First-principles data

ZrHf2S4Te2 in No. 164 / rev-vdW-DF2 / ΔE_f: -1.41 eV per atom
Pt2NiSi2 (platinum nickel silicide) in No. 156 / r2SCAN meta-GGA / ΔE_f: -0.32 eV per atom